Computed values

Q: What does r2SCAN+SOC give for a (010) slab of ZrY5N6 in C2/m, no. 12 (t_film = 15.3 Å) (remark: doubtful: it includes the strain energy of another functional's geometry)?
A: The surface energy γ is 2.22 J m-2.

Q: What does HSE06 give for a neutral Al vacancy (site 1 of 3) in TiRh6Al5 in Cmmm (36-atom cell)?
A: The density of states within about 0.4 eV of the Fermi energy is 0.209 states/eV per atom.

Task: estimate the LAK result for ZrHf3Se8 in P1, no. 1.
Answer: conduction-band effective mass 0.79 m0

Q: What does r²SCAN give for Cs4H2FBr in Pmmm, no. 47 (remark: doubtful: the cell and its end members may not have kept one structure)?
A: The mixing enthalpy with respect to Pmmm Cs4H3Br and Pmmm Cs4F3Br is -10.39 meV/atom.

Q: What does HSE06 give for the (11-20) surface of Sc2TeSe in P-6m2 (7.7 Å film)?
A: The work function φ is 3.26 eV.

Q: What does r²SCAN give for Sn2In3RhLa3 in P31m, no. 157?
A: The cell length a is 7.767 Å and the unit-cell parameter c is 4.627 Å.

Task: estimate the MS1 result for a (100)-oriented film of Ir2HfSc (approx. thickness: 9 Å, orientation: {110} (parent cubic basis)).
Answer: work function φ 4.21 eV

Task: estimate the rev-vdW-DF2 result for a sheet of SnSi4C3Ge2 in Imm2 (2 layers).
Answer: density of states within about 0.2 eV of the Fermi energy 0.181 states/eV per atom